Fe7Co11 (Cmmm)
functional: DFT-r2SCAN
density: 8.47 g cm⁻³
E_hull (compound itself excluded from the hull): 5 meV atom⁻¹
E_coh: 4.87 eV atom⁻¹
density of states at the Fermi level: 0.48 per eV per atom

orthorhombic Sc3Ag2Zn2 (No. 71)
functional: DFT-r2SCAN
density: 5.98 g cm⁻³
E_hull (compound itself excluded from the hull): 96 meV atom⁻¹
E_coh: 3.23 eV atom⁻¹
density of states at the Fermi level: 0.74 per eV per atom

triclinic LiSrGaN2 (No. 2)
functional: DFT-r2SCAN
density: 4.90 g cm⁻³
E_hull (compound itself excluded from the hull): 18 meV atom⁻¹
E_coh: 3.88 eV atom⁻¹
observed: LiSrGaN2 (monoclinic): density = 4.914 g/cm³ (173 K, calculated from X-ray cell)

trigonal Ni(NO3)2 (No. 147)
functional: r2SCAN+U+rVV10
density: 3.33 g cm⁻³

Ti10Hg7N6 (R3m)
functional: DFT-PBEsol
density: 9.98 g cm⁻³
E_hull (compound itself excluded from the hull): 20 meV atom⁻¹
density of states at the Fermi level: 0.51 per eV per atom

cubic Al (No. 225)
functional: DFT-r2SCAN
density: 2.82 g cm⁻³
E_hull (compound itself excluded from the hull): 1 meV atom⁻¹
E_coh: 3.59 eV atom⁻¹
density of states at the Fermi level: 0.37 per eV per atom
observed: density = 2.7 g/cm³ (fcc), cohesive energy = 326.4 kJ/mol (atomisation enthalpy)

monoclinic Sr3BiCuTi3O12 (No. 9)
functional: DFT-r2SCAN
density: 6.05 g cm⁻³
E_coh: 5.79 eV atom⁻¹

monoclinic NaAcCrTcO6 (No. 8)
functional: DFT-HSE06
density: 7.04 g cm⁻³
E_hull (compound itself excluded from the hull): 56 meV atom⁻¹

UFe4P12 (Im-3)
functional: DFT-r2SCAN
density: 5.95 g cm⁻³
E_hull (compound itself excluded from the hull): -38 meV atom⁻¹
E_coh: 4.36 eV atom⁻¹

ScW2Mo (P3m1)
functional: DFT-r2SCAN
density: 11.84 g cm⁻³
E_hull (compound itself excluded from the hull): 139 meV atom⁻¹
E_coh: 6.26 eV atom⁻¹
density of states at the Fermi level: 0.64 per eV per atom

rhombohedral Cs2RaO2 (No. 166)
functional: r2SCAN+rVV10
density: 6.10 g cm⁻³
E_hull (compound itself excluded from the hull): 5 meV atom⁻¹
E_coh: 3.54 eV atom⁻¹

rhombohedral Sc2(CO3)3 (No. 155)
functional: DFT-r2SCAN
density: 2.66 g cm⁻³
E_hull (compound itself excluded from the hull): -23 meV atom⁻¹
E_coh: 6.31 eV atom⁻¹

Hf9ZrInGa3C6Sb (P3m1)
functional: DFT-r2SCAN
density: 10.76 g cm⁻³
E_hull (compound itself excluded from the hull): 75 meV atom⁻¹
E_coh: 6.64 eV atom⁻¹

rhombohedral Gd2O3 (No. 166)
functional: DFT-r2SCAN
density: 8.45 g cm⁻³
E_hull (compound itself excluded from the hull): 107 meV atom⁻¹
E_coh: 6.93 eV atom⁻¹
observed: Gd2O3 (Ia-3): density = 7.407 g/cm³ (291 K, pycnometry)

YPu2 (P6/mmm)
functional: DFT-r2SCAN
density: 10.90 g cm⁻³
E_coh: 3.54 eV atom⁻¹
density of states at the Fermi level: 1.284 per eV per atom

triclinic AlSeF7 (No. 2)
functional: rev-vdW-DF2
density: 3.00 g cm⁻³
E_hull (compound itself excluded from the hull): 23 meV atom⁻¹